Calculated properties

## Sc4HfZr3Ir4Co4 in P-43m
r2SCAN meta-GGA results
remark: doubtful: it includes the strain energy of another functional's geometry
ΔE_mix vs. F-43m ScHfIrCo and F-43m ScZrIrCo: -0.309 meV atom⁻¹